First-principles data

Ag2AlBr5 (C2/c, monoclinic); r2SCAN+rVV10; E above hull: 59 meV per atom; atomisation energy per atom: 2.97 eV atom⁻¹; density: 4.45 g/cc
Ca4Ti4O11 (Pm, monoclinic); r2SCAN+U; E above hull: 76 meV per atom; density: 3.88 g/cc